{"compound": "dissociative ionization of gaseous ZrCl₄(CO) to ZrCl₄⁺ + CO + 2e⁻ by electron impact", "method": "ωB97M-V//ωB97X-D3(BJ)", "remark": "not checked against measurements", "thermochemical threshold E_th(0 K) [eV]": 11.52}
{"compound": "WSi2", "space_group": "I4/mmm", "system": "free-standing 2.27 nm thick (110) film, 10 atomic layers, 300 K, current along [1-10]", "method": "PBEsol on rescaled r2SCAN geometries", "remark": "not checked against measurements", "ballistic conductance per unit width [G₀/nm]": 10.1, "Sharvin conductance per unit cross section G_Sh/A [×10¹⁵ S/m²]": 0.345, "ratio of ballistic conductance per cross-sectional area to that of the bulk": 2.51, "relative conductivity σ/σ_bulk (constant-τ approximation, same τ for both)": 1.40}
{"compound": "electron-impact ion-pair formation from gas-phase TiCl₃(NSi₂H₆) yielding TiCl₃⁻ and rearranged NSi₂H₆⁺", "method": "r2SCAN-D4//ωB97X-D3(BJ)", "remark": "not checked against measurements", "thermochemical threshold E_th(0 K) [eV]": 8.00}
{"compound": "the aqueous reaction H2O2 + GaCl2(NH2)(H2O) → GaCl2(ONH2)(H2O) + H2O", "system": "undissociated molecules at 1 mol/L in pure water, no explicit solvent", "method": "LC-ωPBE-D3(BJ)/SMD//B3LYP-D4", "remark": "checked against only a few measurements", "reaction Gibbs energy Δ_rG at 25 °C [kJ/mol]": -77.8}
{"compound": "reaction in which H₂O₂ in water oxidizes the silicon–germanium bond of the SiGe model cluster Si(OH)₃-GeH₃", "system": "stepwise oxidative pathway, 1 M etchant, 3 added explicit waters", "method": "r2SCAN-D4/SMD//B3LYP-D4", "remark": "this method missed its lab check; the change with temperature is unreliable; ωB97M-V's barriers for Ge and SiGe are far above those from measured etch rates", "decadic logarithm of the Eyring–Polanyi rate per bond in s⁻¹ at 80 °C with etchant at 1 mol dm⁻³": 2.9}
{"compound": "shorted capacitor of wurtzite Al0.67Sc0.33N (0001) on Ti-ended TiN(111) and under Al(111)", "system": "8 cation planes thick, ordered alloy with zigzag chains of the rarer cation, rock-salt TiN and fcc Al strained to fit the film, abrupt single-domain model", "method": "TASK on r2SCAN+rVV10 geometries", "remark": "not checked against measurements; the bottom electrode is strained by up to 5.6%; an electrode reconstructed", "interface-averaged electron Schottky barrier in the up-polarized state minus that in the down-polarized state [eV]": -0.64}
{"compound": "gas-phase dissociative electron attachment e⁻ + SiMe3(NMe2) → SiMe2(NMe2)⁻ + CH3", "method": "r2SCAN-D4//ωB97X-D3(BJ)", "remark": "not checked against measurements", "thermochemical threshold E_th(0 K) [eV]": 2.86}
{"compound": "tetragonal CuAl₂ (copper dialuminide)", "space_group": "I4/mcm", "system": "vacancy-mediated silver diffusion, substituting for Al, as a complex with a vacant Al site", "method": "DFT (r2SCAN)", "remark": "not checked against measurements; activation energies built on it missed their lab check", "barrier to migration parallel to the (110) plane [eV]": 0.84, "upper bound on the migration barrier for three-dimensional diffusion [eV]": 1.24, "energy of the highest solute–vacancy exchange transition state above the lowest-energy solute–vacancy pair [eV]": 0.84}
{"compound": "aqueous acid attack by H₃O⁺ on cluster-modeled Ta₂O₅ (TaO(OH)₂-OTaO(OH)₂) with hydrolytic Ta-O bond rupture", "system": "1 M etchant, +2 explicit H2O, hydrolytic cleavage", "method": "PBE0-D3(BJ)/SMD//B3LYP-D4", "remark": "this method missed its lab check; the metal has fewer neighbors than in many solids, so may react far more easily than its film; the metal may hold too few waters; ωB97M-V's barriers on metals are below measured ones; forms with a further bridge, which can be much lower, were left out", "Δ‡G at 25 °C (greatest increase from the reactants or any preceding local minimum) [kJ/mol]": 61.5, "decadic logarithm of the Eyring–Polanyi rate per bond in s⁻¹ at 25 °C with etchant at 1 mol dm⁻³": 2.0}
{"compound": "pristine TiN(100)", "system": "reaction Ru(EtCp)2 → C14H17Ru* + H* (by C-H scission, with the H going to the surface's N; Ru(EtCp)2 = bis(ethylcyclopentadienyl)ruthenium), 1.16 nm² slab cell, gas phase at 10 Pa", "method": "transition-state theory on rev-vdW-DF2//r2SCAN+rVV10", "remark": "this method missed its lab check on sticking probabilities; crowded by its periodic images; its electronic state is in doubt; with estimated vibrations", "log10[k(250 °C)/s⁻¹] for the adsorbed precursor state reacting": 4.9}
{"compound": "wurtzite AlN with 4.17% Zn and 4.17% Hf on the cation sublattice", "system": "zero stress, one Al₄₄Zn₂Hf₂N₄₈ SQS supercell, best unconstrained minimum-energy path found for switching 48 f.u.", "method": "DFT (LDA)", "remark": "not checked against measurements", "ferroelectric switching energy barrier [meV per formula unit]": 86.3}
{"compound": "monoclinic ZrO2", "space_group": "P21/c", "system": "Se on O's site, in its lowest form at each charge", "method": "DD-r2SCAN", "remark": "not checked against measurements", "lowest principal value of the defect elastic dipole, q = +2, Fermi energy at the valence-band maximum (expansion positive) [eV]": 12.3, "second-largest principal value of the elastic dipole tensor P_ij at q = +2 with the Fermi level at the valence band edge (positive sign for expansion) [eV]": 15.5, "highest principal component of the elastic dipole tensor, P_max (charge state +2, Fermi level at the valence band maximum, positive for expansion of the host) [eV]": 17.6}